Computed values

With r2SCAN, we obtain for KNa2B3O6 [Cc] a density of 2.46 g/cm³, an energy above competing phases of 16 meV/atom and a cohesive energy of 5.65 eV/atom. With r2SCAN, we obtain for Cu2NaSbS4 [I-42m] a formation energy of -0.49 eV/atom.